First-principles data

When a single Sc adatom on L12-Al3Sc(211) with mixed Al/Sc termination (ideal cut, lowest-energy termination) is calculated with RPBE (remark: the same calculation in r2SCAN missed its lab check on pure metals' adatoms; uses lower magnetic states in which it wasn't relaxed), the energy barrier to migration parallel to [01-1] is 0.22 eV and the total activation energy of diffusion (E_form + E_mig) in the [01-1] direction, stoichiometric crystal at 300 °C is 1.51 eV.